First-principles data

[HSE06 hybrid DFT] half-Heusler LiMgBi: computed direct gap Eg^dir = 1.12 eV [measured: band gap = 0.4 eV (antifluorite type)]
[HSE06 hybrid DFT] Na₂Li₄S₃ [I4/mmm, #139]: computed direct gap Eg^dir = 4.47 eV